Simulation summary

formula & space group & method & remark & E$_{form}$ [eV atom⁻¹] \\
\hline
monoclinic Rb$_{6}$Tl$_{3}$AsP$_{2}$ & C2 & PBEsol+D3 & doubtful: it includes the strain energy of another functional's geometry & -0.3 \\